Task: estimate the GGA-PBEsol result for C7 Hf2 Nb2 Ta3 in I4mm, #107 (+1% biaxial strain in the (001) plane).
Answer: ε_⊥ (normal to the (001) plane) -0.335 %